Simulation summary

Au2InZr2 (P4/mbm) | DFT-r2SCAN | unscreened plasma energy of free electrons: 3.44 eV | least unscreened plasma energy over polarisations: 2.90 eV | lowest plasmon: 13.49 eV | sunlight absorbed by an opaque piece: 43 % | daylight through a 10 nm film: 20 % | width of hyperbolic range: 0.00 eV
AgBa2GaN (P2_1/m) | r²SCAN+rVV10 | unscreened plasma energy of free electrons: 2.62 eV | least unscreened plasma energy over polarisations: 1.40 eV | lowest plasmon: 8.83 eV | sunlight absorbed by an opaque piece: 58 % | daylight through a 10 nm film: 55 % | width of hyperbolic range: 0.00 eV
AlH3V3 (Pm-3n) | DFT-r2SCAN | unscreened plasma energy of free electrons: 3.97 eV | lowest plasmon: 19.96 eV | sunlight absorbed by an opaque piece: 41 % | daylight through a 10 nm film: 14 % | mean interband ε2 from 800 to 2500 nm: 27
BCa2Ir (R3m) | r²SCAN+rVV10 | unscreened plasma energy of free electrons: 4.12 eV | least unscreened plasma energy over polarisations: 2.48 eV | lowest plasmon: 8.98 eV | sunlight absorbed by an opaque piece: 44 % | daylight through a 10 nm film: 46 % | width of hyperbolic range: 0.00 eV
Ni3SiY4 (Pmm2) | DFT-r2SCAN | unscreened plasma energy of free electrons: 2.87 eV | least unscreened plasma energy over polarisations: 1.62 eV | lowest plasmon: 13.64 eV | plasmonic quality −ε1/ε2 at 633 nm: 0.24 | sunlight absorbed by an opaque piece: 41 % | daylight through a 10 nm film: 27 %
In2La2NiPt3 (P3m1) | DFT-r2SCAN | unscreened plasma energy of free electrons: 4.43 eV | least unscreened plasma energy over polarisations: 3.22 eV | lowest plasmon: 12.16 eV | plasmonic quality −ε1/ε2 at 633 nm: 0.16 | sunlight absorbed by an opaque piece: 41 % | daylight through a 10 nm film: 34 %
AlBaPdSr (R3m) | r²SCAN+rVV10 | unscreened plasma energy of free electrons: 3.04 eV | least unscreened plasma energy over polarisations: 2.11 eV | lowest plasmon: 5.64 eV | plasmonic quality −ε1/ε2 at 633 nm: 1.1 | sunlight absorbed by an opaque piece: 37 % | daylight through a 10 nm film: 53 %
Cu3S4Sb (P-43m) | DFT-r2SCAN | unscreened plasma energy of free electrons: 1.88 eV | sunlight absorbed by an opaque piece: 71 % | daylight through a 10 nm film: 58 % | mean interband ε2 from 800 to 2500 nm: 9.7
Ti2Co2Pd (P4/mbm) | DFT-r2SCAN | unscreened plasma energy of free electrons: 2.38 eV | lowest plasmon: 11.55 eV | sunlight absorbed by an opaque piece: 41 % | daylight through a 10 nm film: 18 % | width of hyperbolic range: 0.00 eV | mean interband ε2 from 800 to 2500 nm: 48
AsZr2 (I4/mmm) | DFT-r2SCAN | unscreened plasma energy of free electrons: 3.93 eV | least unscreened plasma energy over polarisations: 2.83 eV | lowest plasmon: 18.34 eV | plasmonic quality −ε1/ε2 at 633 nm: 0.24 | sunlight absorbed by an opaque piece: 41 % | daylight through a 10 nm film: 27 %
Cu5AgZn6 (Cmmm) | DFT-r2SCAN | unscreened plasma energy of free electrons: 9.22 eV | least unscreened plasma energy over polarisations: 9.11 eV | lowest plasmon: 11.72 eV | plasmonic quality −ε1/ε2 at 633 nm: 3.6 | sunlight absorbed by an opaque piece: 18 % | daylight through a 10 nm film: 42 %
Mg2Pt9Ta (P4/mmm) | DFT-r2SCAN | unscreened plasma energy of free electrons: 4.17 eV | least unscreened plasma energy over polarisations: 3.72 eV | lowest plasmon: 21.78 eV | sunlight absorbed by an opaque piece: 39 % | daylight through a 10 nm film: 10 % | width of hyperbolic range: 0.00 eV
Cu2InS4Sn (I-42m) | DFT-r2SCAN | unscreened plasma energy of free electrons: 1.91 eV | least unscreened plasma energy over polarisations: 1.33 eV | lowest plasmon: 0.66 eV | interband onset: 0.90 eV | width of clear window above plasmon: 0.23 eV | sunlight absorbed by an opaque piece: 73 %
AlCu3Sc2 (P6_3/mmc) | DFT-r2SCAN | unscreened plasma energy of free electrons: 4.02 eV | least unscreened plasma energy over polarisations: 3.80 eV | lowest plasmon: 13.87 eV | plasmonic quality −ε1/ε2 at 633 nm: 0.31 | sunlight absorbed by an opaque piece: 37 % | daylight through a 10 nm film: 28 %
ScTiP2 (R-3m) | DFT-r2SCAN | unscreened plasma energy of free electrons: 4.45 eV | least unscreened plasma energy over polarisations: 4.34 eV | lowest plasmon: 18.71 eV | sunlight absorbed by an opaque piece: 52 % | daylight through a 10 nm film: 33 % | width of hyperbolic range: 0.00 eV
AlGaIrRh (F-43m) | DFT-r2SCAN | unscreened plasma energy of free electrons: 4.81 eV | lowest plasmon: 19.99 eV | sunlight absorbed by an opaque piece: 48 % | daylight through a 10 nm film: 31 % | mean interband ε2 from 800 to 2500 nm: 22